DFT results

According to PBEsol, the (11-20) surface of Be2BiI (space group P3m1) (4.1 Å film) (remark: doubtful: the cells may differ in a second way, such as a distortion that only some of them made, so their differences needn't come from the stated change) has an ionization energy of 5.21 eV. At the r2SCAN+D3(BJ) level, Ge₂O₈SiSn (space group P1̄) shows a CBM effective mass of 0.29 m₀. According to AM05, the (110) face of S₄V₅ (space group I4/m) (thickness t = 12.5 Å) has a mean density of states in a window of roughly ±0.2 eV centred on EF of 0.877 states/eV per atom. At the vdW-DF-C09 level, the (100) surface of HfZrAs4 (space group Pmn21) (3.7 Å film) (remark: doubtful: it includes the strain energy of another functional's geometry) shows a surface energy of 1.22 J/m². At the PBEsol level, In4AlP2As3 (space group Cm) shows a V/N of 25.9 Å³/atom. According to LDA, CuAu-ordered GaAs₀.₅P₀.₅ has a V/N of 21.2 Å³/atom. At the PBEsol level, As₂CoFe (space group Pmn2₁) shows a V/N of 12.9 Å³/atom. At the PBEsol level, the (112̄0) face of Al₂As₅Ga₂In (space group R3m) (thickness t = 4.1 Å) shows an ionization energy of 5.39 eV. At the PBE level, a neutral Cd interstitial (Cdᵢ) in Cd₂MgO₆Zn₃ (space group C2) (calculated in a cell of 36 atoms) shows a theoretical largest gap near EF of 0.287 eV and a theoretical E_LUMO − E_HOMO of 0.062 eV. According to SevenNet-0 (machine-learned potential), AuCo₃ (space group Pm3̄m) has a G_VRH of 60.79 GPa, a Young's modulus (Voigt–Reuss–Hill average) of 166.1 GPa, a maximum phonon frequency at Γ (simulation cell) of 174.8 cm⁻¹, a mixing energy relative to Au and Co in the Fm3̄m structure of 214.9 meV atom⁻¹, a Poisson's ratio from the Hill-averaged bulk and shear moduli of 0.366 and an isotropic aggregate VP of 4.862 km s⁻¹. According to LDA, a slab model of the (001) surface of nickel monosilicide (thickness ≈ 11 Å) has a work function of 4.65 eV. According to PBEsol, the (101̄0) face of Al₂Ru (space group P3̄m1) (thickness t = 9.9 Å) has a surface energy of 1.77 J/m². According to LDA, Ag₃Al₂Ni₃ (space group Pmm2) (remark: doubtful: it includes the strain energy of another functional's geometry) has a heat of formation of -0.10 eV/atom. According to LDA, a neutral Cs monovacancy (V_Cs) in caesium tetrafluorobromate (space group Immm) (calculated in a cell of 24 atoms) has a total magnetic moment per cell of 0.992 Bohr magnetons and a maximum site-projected spin moment of 0.151 Bohr magnetons. At the rev-vdW-DF2 level, a nanosheet of Ga₂InSe₃ (space group Cm) (layer number N = 1) (remark: doubtful) shows an electron affinity (EA) of 4.41 eV. According to r2SCAN, the (100) face of ordered In₀.₈Ga₀.₂Sb (space group I4̄m2) (thickness t = 4.6 Å) has a surface energy of 0.39 J/m².